Computed values

alpha-quartz germanium dioxide [P3121], Mn on the Ge site (Mn_{Ge})
functional: DD-RSH-CAM
d_min(Mn–O), q = -1: 1.81 Å
Mn off-site displacement, q = -1: 0.19 Å
d_min(Mn–O), q = -2: 2.00 Å
Mn off-site displacement, q = -2: 0.19 Å